Calculated properties

With r2SCAN, we obtain for Lu,Nb-codoped polar orthorhombic ZrO2 (Pca2₁) with 3.12% Lu and 3.12% Nb on the cation sites (σ = 0, Zr30LuNbO64 SQS (one configuration), monodomain, direction 1 = longest axis, direction 3 = +P defined from the fluorite structure) (remark: not checked against measurements) a 33 component of the piezoelectric strain tensor d of -1.8 pm/V, a 31 component of the piezoelectric strain tensor d of -4.5 pm/V, a 32 component of the piezoelectric strain tensor d of -2.9 pm/V, a 15 component of the piezoelectric strain tensor d of -4.0 pm/V, a 24 component of the piezoelectric strain tensor d of 8.9 pm/V and an effective d33,f of a film clamped by its substrate, along c of -4.01 pm/V.

Calculations on the reaction O-H* + MoO2Br2 → O-MoO2Br* + HBr on amorphous MoO3, OH coverage 4.1 nm⁻² (native MoOx model) (lateral cell area 1.46 nm², under 10 Pa of gas) with transition-state theory on r²SCAN+rVV10 (remark: this method missed its lab check on sticking probabilities; an upper limit; from a constrained structure, not a true saddle; one patch of a glass that a learned potential made; with estimated vibrations) yield an Arrhenius activation energy at 250 °C, relative to the adsorbed state of 0.98 eV, a log10 A (s⁻¹), reaction from the adsorbed state, 250 °C of 12.8, a log10 k_fwd (k_fwd in s⁻¹, adsorbed reactant) at 250 °C of 3.4 and a decadic logarithm of the reaction probability per incident molecule at 250 °C of -6.1.